Crystal & Space group & System & Functional & Remark & Theoretical maximum gap around the Fermi energy [eV] \\
\hline
Cd$_2$Al$_7$GeAs$_8$S$_2$ & R3m, No. 160 & middle pair & r2SCAN+D3(BJ) & doubtful: a label or description may not fit the structure that was computed & 1.030 \\